ClFeO (P2/c, No. 13), ε_[100] = +0.5%, uniaxial | rev-vdW-DF2 | longest Cl–neighbour distance in the first coordination sphere 2.349 Å | strain averaged over the two transverse directions -0.177 %
AsClGa2 (Pmn21, No. 31) | DFT-PBEsol | longest Cl–neighbour distance in the first coordination sphere 2.565 Å